{"formula": "Sn3HfF10", "sg": "Pmmm", "xc": "DFT-PBE", "longest distance from Hf to its first shell of neighbours [Å]": 2.203}
{"formula": "Hf4CN3", "sg": "Cmmm", "xc": "DFT-PBEsol", "longest distance from Hf to its first shell of neighbours [Å]": 2.276}
{"formula": "HfSnO4", "sg": "P21/m", "case": "-0.5% biaxial strain in the (010) plane", "xc": "DFT-PBEsol", "longest distance from Hf to its first shell of neighbours [Å]": 2.347, "strain normal to the (010) plane [%]": 0.392}
{"formula": "Cu2CdHfO4", "sg": "C2/m", "case": "+1% biaxial strain in the (001) plane", "xc": "DFT-PBE", "longest distance from Hf to its first shell of neighbours [Å]": 2.136, "strain normal to the (001) plane [%]": -1.262}
{"formula": "HfWO5", "sg": "Pmn21", "case": "-1% biaxial strain in the (010) plane", "xc": "DFT-PBE", "longest distance from Hf to its first shell of neighbours [Å]": 2.086, "strain normal to the (010) plane [%]": 0.496}
{"formula": "HfIr2NiSi4", "sg": "Pm", "case": "+1.6% biaxial strain in the (010) plane", "xc": "DFT-PBE", "longest distance from Hf to its first shell of neighbours [Å]": 3.209, "strain normal to the (010) plane [%]": -1.566}
{"formula": "PbHf3Se8", "sg": "Cmmm", "case": "+1.5% uniaxial strain along [010]", "xc": "DFT-PBEsol", "longest distance from Hf to its first shell of neighbours [Å]": 2.766, "mean transverse strain [%]": -0.273}
{"formula": "Hf3CoNiSi3", "sg": "Amm2", "case": "+0.8% biaxial strain in the (001) plane", "xc": "DFT-PBE", "longest distance from Hf to its first shell of neighbours [Å]": 3.450, "strain normal to the (001) plane [%]": -0.844}